cubic YPt₂ (110) covered by monoclinic Nb₂Se (100) / r2SCAN+rVV10 / work of separation: 2.28 J/m² / shortest distance across: 2.47 Å / contact potential: -0.38 eV